SrMg2As2 (space group P-3m1) by PBEsol -> ΔHf -1.0 eV per atom
Mg4CuAg3Sb4 (space group P-43m) by r2SCAN -> ΔHf -0.3 eV per atom
CaY2Ru intermetallic (space group #123) by r2SCAN -> ΔHf -0.2 eV per atom
beryllium zinc sulfide (BeZn4S5) (space group #160) by PET-OMAD-S (machine-learned potential) -> ΔHf -0.9 eV per atom
platinum copper arsenide (Pt2CuAs) (space group #225) by r2SCAN-L -> ΔHf 0.0 eV per atom
MgPt2In intermetallic (space group #139) by LAK (remark: doubtful: it includes the strain energy of another functional's geometry) -> ΔHf -0.7 eV per atom
barium hafnium phosphide (BaHfP2) (space group #166) by PBEsol -> ΔHf -1.2 eV per atom
Ba3OTe2 (space group #164) by r2SCAN -> ΔHf -2.1 eV per atom
InNiSn intermetallic (space group #129) by MACE-MPA-0 (machine-learned potential) -> ΔHf -0.1 eV per atom
francium copper bromide (Fr4CuBr3) (space group #65) by r2SCAN+D3(BJ) -> ΔHf -1.4 eV per atom
HfRh4Zn2Ga (space group P4/mmm) by PET-MAD-S 1.6 (machine-learned potential) -> ΔHf -0.8 eV per atom
CaBiAsO6 (space group P312) by BEEF-vdW -> ΔHf -1.6 eV per atom